DFT results

Hg2CdBr6 (C222, No. 21) was studied in rev-vdW-DF2, where its average volume per atom equals 33 A^3/atom. Within r2SCAN+D4, TaO2Br (Cmcm, No. 63) is found to have an average volume per atom of 17 A^3/atom. Lu2GeTe (R-3m, No. 166) was studied in r2SCAN+rVV10, where its average volume per atom equals 26 A^3/atom. Within HSE06+D3, ordered K0.25Na0.75H (Pm-3m, No. 221) is found to have an average volume per atom of 15 A^3/atom.